Calculated properties

Formula, System, Functional, Remark, IR intensity per cell with the field normal to the surface [km/mol]
OH-terminated amorphous SiO2 (4.1 OH nm⁻²), "band of the O-H stretch of weakly hydrogen-bonded OH bonded to Hf and Si (one mode per cell) at the reacting site before the step O-H* + (O)2HfCl2* → (O)3HfCl* + HCl (earlier: HfCl4 binds at O-H and loses Cl as HCl, then the grafted group loses Cl as HCl to another O-H), cell area 1.5 nm²", DFT-PBEsol, "not checked against measurements; one small patch, and a learned potential made the glass", 90